Simulation summary

Within DFT-r2SCAN, an O atom (bonded to 3 Ga and 1 Zn; 3.68 Å from the defect) at an O vacancy holding two H (charge 0; as two H on metals; the missing O was bonded to 2 In, 1 Ga and 1 Zn; nearest metals Ga at 2.1 Å, In at 2.2 Å, Zn at 2.3 Å, In at 2.5 Å and Zn at 3.2 Å) in glassy InGaZnO4 (remark: not checked against measurements; a learned potential made the glass; with the core hole its sign may differ) is found to have an initial-state O 1s core-level binding energy shift relative to the O average in the defect-free film of 0.59 eV and an initial-state O 1s core-level binding energy shift relative to the same atom in the defect-free structure of 0.00 eV.